Simulation summary

crystal & space group & theory & ΔE$_f$ [eV atom⁻¹] & measured \\
\hline
tetragonal Al$_6$AgBa & P4/mmm, no. 123 & r2SCAN-L & -0.20 & - \\
CaTaNO2 & P4mm & RPA@r2SCAN & -2.50 & - \\
tetragonal AgYLaSr & P4mm, no. 99 & DFT (LDA) & -0.11 & - \\
ilmenite-type zinc metasilicate & - & DFT (LDA) & -2.70 & ZnSiO3 (phase not stated): formation enthalpy = -294.6 kcal/mol (298 K) \\